{"formula": "aqueous [Au(C5H7O2)(OH)]⁻", "case": "linear, singlet, ligand bound by 1 C; ligand, in any protonation state: acetylacetonate", "xc": "B3LYP-D4/C-PCM with no outer waters", "Au–C(ligand) distance [Å]": 2.120, "gold–hydroxide bond length [Å]": 2.061}